Calculated properties

[r2SCAN+rVV10] isolated slab with 8 metal-atom layers built from bulk ferroelectric Pca21 HfO2 in the (110) orientation, polar axis c, with 2 × (O replaced by 2 F) on each face per 36 Å² cell (remark: not checked against measurements): surface stress along the cell's 5.04 Å edge (positive if tensile) = -1.16 N/m, surface stress perpendicular to the cell's 5.04 Å edge (positive if tensile) = -1.10 N/m, magnitude of the shear surface stress along the cell's 5.04 Å edge = 0.01 N/m
[HSE06 on r2SCAN geometries] amorphous In-Ga-Zn-O (In:Ga:Zn = 2:1:1), O atom (neighbours In at 2.01 Å (which has 5 O), In at 2.12 Å (4 O), In at 2.15 Å (6 O); 3.02 Å from the defect) at an O vacancy (charge 0; the missing O was bonded to 3 In and 1 Ga; nearest metals In at 1.8 Å, Ga at 1.9 Å, In at 2.6 Å, In at 3.4 Å and In at 3.6 Å) (remark: such values missed their lab check; a learned potential made the glass): quadrupole coupling C_Q of ¹⁷O = 4.79 MHz, field-gradient asymmetry η = 0.38
[HSE] zincblende GeSi, Ta dopant on a Ge site (TaGe), with the pure elements as reservoirs (remark: a hybrid suits this metal reservoir poorly; not checked against measurements): formation energy with Fermi level in mid gap = 3.43 eV, most stable charge with Fermi level in mid gap = -1 e, formation energy with Fermi level at valence band top (charge +1) = 3.37 eV, formation energy with Fermi level at valence band top (charge 0) = 3.43 eV, formation energy with Fermi level at valence band top (charge -1) = 3.97 eV
[LC-ωPBE-D3(BJ)/SMD//B3LYP-D4] acid-mediated (H3O⁺) hydrolytic rupture of the Ge–O bond in the oxidized-SiGe model compound Ge(OH)3-OSi(OH)3 in water, 3 further explicit waters, etchant at 1 mol/L, associative path (remark: this method missed its lab check; probably too high, as the hydronium must stay beside the bond): Gibbs energy barrier at 25 °C (largest rise from the reactants or any minimum reached first) = 71.2 kJ/mol, log10 of the Eyring rate per bond in s⁻¹ (25 °C, 1 mol/L of etchant) = 0.3
[ωB97M(2)//PBE0-D3(BJ)] gas-phase reaction SrI2 → SrI + I (remark: not checked against measurements): bond dissociation enthalpy at 298 K = 342.2 kJ/mol
[r2SCAN+rVV10] tetragonal (P42/nmc) ZrO2 with Ga on 6.25% of the cation sites and Nb on 6.25% of the cation sites, stress-free, one quasi-random Zr28Ga2Nb2O64 cell (remark: not checked against measurements): shortest edge of the pseudocubic cell = 5.059 Å, middle edge of the pseudocubic cell = 5.064 Å, longest edge of the pseudocubic cell = 5.228 Å
[r2SCAN+rVV10] Y in place of Hf at the 180° domain wall on (100) in polar orthorhombic (Pca21) Hf0.5Zr0.5O2, with the tetragonal pattern reversed and the polar layers in register, cations ordered in planes that alternate along c, charge -1, defect at (0, 0, 0) of the non-polar parent's cell, one defect per 51 Å² of wall, wall moving with oxygen crossing the cation plane (remark: not checked against measurements): barrier for the same area of wall without the defect = 0.112 eV
[rev-vdW-DF2] Cl2 on bare CoSi2(111) terminated by a Si-Co-Si trilayer, coverage 0.91 per nm², reacted: split into 2 × Cl (on Co and Si), 1 Cl-Cl bond opened (remark: not checked against measurements): reactive adsorption energy from the gas (negative if exothermic) = -3.79 eV
[r2SCAN+rVV10] Ru(0001) with a (2×2) overlayer of 0.25 ML O in hcp hollow sites, reaction Ru(EtCp)2 → C14H17Ru* + H* (by C-H scission, on the surface's metal atoms; Ru(EtCp)2 = bis(ethylcyclopentadienyl)ruthenium), 1.01 nm² cell (remark: this method missed its lab check on barriers; crowded by its periodic images): activation barrier (from the adsorbed state) = 0.41 eV
[HSE06-D3(BJ)//r2SCAN+rVV10] amorphous AlOF, reaction Al(OCH3)* + F* + CH3OH(g) → Al(OCH3)2* + HF(g) at a top Al atom (originally bonded to 4 F and 2 O), in a rebuilt form of the surface, 1.39 nm² cell (remark: not checked against measurements; one site of one small amorphous model): reaction energy of the ligand's uptake = 0.09 eV
[RPBE//rev-vdW-DF2] cleavage of CHOH* into CH* and OH* on PtSi(011) terminated by Si (axis convention b < a < c) (remark: not checked against measurements; the surface itself rearranges): reaction energy (each species adsorbed separately) = -0.95 eV
[r2SCAN+rVV10] MoS2 monolayer supported on a polar α-In2Se3-like Al2Se3 monolayer, 2×2 on √3×√3 cells, rotated by 30°, the polar layer strained to fit, as the polar layer's dipole switches from away from MoS2 to toward it (remark: not checked against measurements): change in energy = 0.32 meV/Å², change in the electrostatic potential step (vacuum above minus below) = 3.970 V, change in the mean electrostatic potential at MoS2's atoms relative to the polar layer's = 1.966 V
[r²SCAN] amorphous In-Ga-Zn oxide (In:Ga:Zn = 1:3:2), O atom (bonded to 1 In, 2 Ga and 1 Zn; 3.99 Å from the defect) at interstitial H (charge +1; as a hydroxyl; nearest metals Zn at 2.4 Å, In at 2.5 Å, In at 2.8 Å, Ga at 2.9 Å and Zn at 2.9 Å) (remark: not checked against measurements; a learned potential made the glass; without the cell's charged background, about 0.2 eV higher per unit of positive charge; with the core hole its sign may differ): initial-state O 1s binding-energy shift (relative to its element's mean in the defect-free film) = 0.40 eV, initial-state O 1s binding-energy shift (relative to the same atom without the defect) = 0.33 eV
[LDA on r2SCAN geometries] beryllium oxide (space group P63mc), (0001) I1 intrinsic stacking fault, under 3% compressive strain along the plane's normal, counting the work against that constant stress (remark: not checked against measurements): fault energy = 41.3 mJ/m²
[ωB97M-V//ωB97X-D3(BJ)] the gas-phase dissociation Si(iBu)Cl2⁺ → Si(iBu)Cl⁺ + Cl (remark: not checked against measurements): dissociation energy at 0 K = 4.60 eV
[ωB97X-D3(BJ)] the gas-phase addition WO2Cl2 + SiH4 → W(SiH3O)(OH)Cl2: reaction entropy at 298 K and 1 bar = -91.9 J/(mol K), zero-point contribution to the reaction enthalpy = 12.2 kJ/mol
[HSE] carbon on oxygen's site with extra hydrogen near the interface of amorphous SiO2 on amorphous InGaZnO4, model 2, 1.7 Å into the amorphous SiO2 from interface 1 (remark: one site in one model; shallow levels aren't counted; the passivant doesn't stay bonded at the defect; includes a wider rearrangement of the stack): stable charge with the Fermi level at the VBM of amorphous InGaZnO4 = 4 e, stable charge with the Fermi level at the CBM of amorphous InGaZnO4 = 1 e
[scalar-relativistic Hartree-Fock] isolated system of one neutral neon atom and one neutral sulfur atom, lowest electronic state found, relative to the separate atoms (remark: not checked against measurements): interaction energy (0.35 Å apart) = 1058.5 eV, interaction energy (0.4 Å apart) = 770.4 eV, interaction energy (0.45 Å apart) = 583.8 eV, interaction energy (0.5 Å apart) = 456.5 eV, interaction energy (0.6 Å apart) = 266.3 eV, interaction energy (0.7 Å apart) = 151.2 eV
[r2SCAN + T-matrix and Boltzmann transport] zincblende aluminum arsenide, La dopant on an Al site (LaAl), neutral, 1e20 defects/cm³ (remark: this method missed its lab check): mean phonon-defect scattering rate from the mass change alone (0.5 THz) = 0.037 ns⁻¹, mean phonon-defect scattering rate from the mass change alone (1 THz) = 0.85 ns⁻¹, mean phonon-defect scattering rate from the mass change alone (1.5 THz) = 9.0 ns⁻¹, mean phonon-defect scattering rate from the mass change alone (2 THz) = 96 ns⁻¹, mean phonon-defect scattering rate from the mass change alone (3 THz) = 47 ns⁻¹, mean phonon-defect scattering rate from the mass change alone (4 THz) = 35 ns⁻¹
[r²SCAN] titanium nitride (space group Fm-3m), in tension along [100], other stresses relaxed (remark: past the first instability in r2SCAN): transverse strain (perpendicular to the load and to [010], at 10% tensile strain) = -1.4 %, transverse strain (perpendicular to the load and to [010], at 12.5% tensile strain) = -1.8 %, transverse strain (perpendicular to the load and to [010], at 15% tensile strain) = -2.1 %, transverse strain (perpendicular to the load and to [010], at 17.5% tensile strain) = -2.4 %
[HSE] two H trapped at one O vacancy in amorphous In–Ga–Zn–O with an In:Ga:Zn cation ratio of 1:1:2, mean over sites (remark: a learned potential made the glass; not checked against measurements; in r2SCAN it would probably ionise first at some sites): lowest single-hop barrier (charge 0, H moves among the metals) = 0.92 eV, lowest single-hop barrier (charge 0, from two H on metals to H2) = 1.24 eV, lowest single-hop barrier (charge 0, from two H on metals to one H on metal and a hydroxyl) = 1.10 eV
[HSE06 at r2SCAN's lattice] diamond cubic silicon, Pt–H defect pair (Pt_Si–H_i), charge 0, Cs symmetry, local vibrational mode: the 2nd highest of 3, a bend or wag of H across its bond to Pt: harmonic wavenumber (64-site cell, one k-point) = 566 cm-1
[PBEsol on r2SCAN geometries] Hf (space group P63/mmc), slip by 1/3[-12-10] on (10-10) (remark: not checked against measurements): unstable stacking fault energy (relaxed only along the normal) = 353 mJ/m²
[vdW-DF2] NH3 on an otherwise clean Al(111) surface, coverage 0.91 per nm², intact (remark: the same calculation in r2SCAN+rVV10 missed its lab check): adsorption energy (negative if bound) = -0.50 eV
[HSE06 on r2SCAN geometries] amorphous In-Ga-Zn-O (In:Ga:Zn = 1:3:6), Zn atom (bonded to 4 O; 3.31 Å from the defect) at interstitial H (charge -1; as a hydroxyl; nearest metals Zn at 2.5 Å, Ga at 2.5 Å, In at 2.6 Å, Zn at 2.6 Å and Zn at 2.9 Å) (remark: such values missed their lab check; a learned potential made the glass; metals trap two of the electrons, and in HSE06 such forms are almost never as stable as charge +1; includes a lasting rearrangement of the glass): quadrupole coupling C_Q of ⁶⁷Zn = 32.5 MHz
[r²SCAN] fcc Rh(001) / fcc Ir(001) interface, listed from the bottom up, strained by up to 0.6%, close-packed rows parallel (remark: an idealized interface): interlayer spacing (between the lower Rh and the upper Ir) = 1.90 Å, shortest Rh-Ir distance (between the lower Rh and the upper Ir) = 2.70 Å
[rev-vdW-DF2 with HSE06 band edges] α-molybdenum ditelluride, Al dopant on a Mo site (AlMo), with the pure elements as reservoirs (remark: not checked against measurements): formation energy with Fermi level in mid gap = 1.99 eV, most stable charge with Fermi level in mid gap = -1 e
[HSE] a Ge dangling bond (backed by three Ge) near the interface of HfO2 on Ge(001), 0.6 Å into the Ge from interface 2, the lower (001) face of Ge against HfO2 (remark: one site in one model; one charge is only metastable; this method failed its lab check on Si and SiC): vertical level above valence band of Ge (charge +1 to 0) = 0.14 eV, relaxation energy after the vertical transition (charge +1 to 0) = 0.42 eV, mass-weighted displacement ΔQ between the charge states (+1/0) = 5.0 amu^½ Å
[transition-state theory on r2SCAN+rVV10] isolated Ru adatom on W(110) whose top layer contains Al at a fraction of 1/4 (remark: not checked against measurements; the added element's arrangement is assumed): rate per path of hopping in the easiest direction (25 °C) = 9.5e-09 s⁻¹, rate per path of hopping in the easiest direction (100 °C) = 0.00011 s⁻¹, rate per path of hopping in the easiest direction (250 °C) = 5.1 s⁻¹, rate per path of hopping in the easiest direction (400 °C) = 1900 s⁻¹
[r²SCAN] S substituting for Al at the Σ3 (111)[1-10] symmetric tilt grain boundary in CsCl-type NiAl, one solute atom per 0.57 nm² (remark: not checked against measurements): Rice-Wang change in the work of separation per solute atom (negative if embrittling) (solute at its most stable site on either fracture surface) = -2.36 eV, change in the work of separation per area (solute at its most stable site on either fracture surface) = -0.67 J/m², free-surface segregation energy from a substitutional site in bulk NiAl (negative if bound) (solute at its most stable site on either fracture surface) = -3.32 eV
[RPBE + defect scattering theory] titanium disilicide (space group Fddd), vanadium dopant on a Si site, with a the shortest axis and c the longest (remark: not checked against measurements): residual resistivity in the dilute limit (averaged over directions) = 26.8 μΩ cm per at.%
[HISS] cubic boron arsenide (space group F-43m), B vacancy defect (VB), net spin 3 μB at charge 0 and 2 μB at charge -1 (remark: the spin is unsure; the carrier changes its orbital on the way; from an extrapolated curve; such barriers missed their lab check, and real ones can be far lower): classical capture barrier from the configuration-coordinate curves (hole capture at charge -1) = 1.38 eV